At the r²SCAN level, LaCu2O4 (space group C2/c) (at 300 K) shows a median free path (heat carriers) of 72 nm, a median speed (heat carriers) of 2.9 km/s and a median lifetime (heat carriers) of 22 ps. According to r2SCAN+U, FeSbO4 (space group Cmmm) has a mean on site force constant (Fe) of 236 N/m, a mean on site force constant (Sb) of 554 N/m and a mean on site force constant (O) of 235 N/m. According to r²SCAN, half-Heusler ScNiSb (at 300 K) has a frequency below which heat is carried in 100 nm grains (50%) of 100 cm-1 and a frequency below which heat is carried in 100 nm grains (90%) of 148 cm-1. According to r²SCAN, SrHBr (space group P4/nmm) has a mean on site force constant (Sr) of 76 N/m, a mean on site force constant (H) of 43 N/m and a mean on site force constant (Br) of 48 N/m. According to r2SCAN+SOC, negative charge carriers (e⁻) in Sr4Bi2O (space group I4/mmm) (remark: The undoped crystal's own electrons and holes change the coefficient by 10 μV/K or more up to 10¹⁸ per cm³ at 900 K, and the second set's often at heavier doping and lower temperature too. Those values hang on the gap, and on giving electrons and holes the same relaxation time. r2SCAN usually makes a gap too narrow. HSE06 gives these bands a gap of 0.86 eV) has a Seebeck coefficient at 300 K (doping 1e+18 per cm³) of -332 μV/K, a Seebeck coefficient at 300 K (doping 1e+19 per cm³) of -152 μV/K and a Seebeck coefficient at 300 K (doping 1e+20 per cm³) of -51 μV/K. At the r²SCAN level, Co7Ir (space group Fm-3m) shows a mean linear thermal expansion (1000 K) of 8.0 ppm/K and a mean linear thermal expansion (1300 K) of 7.8 ppm/K. According to r²SCAN, Pt4SeS3 (space group P-4m2) (at 600 K) has a cubic forces at classical thermal displacements percent of harmonic of 19, a four phonon percent of heat carrying phonons scattering of 14 and a tunnelling percent of conductivity of 1. At the r2SCAN+U and HSE06 level, MnSc2TeO8 (space group Cmmm) shows a static dielectric constant of 16.9.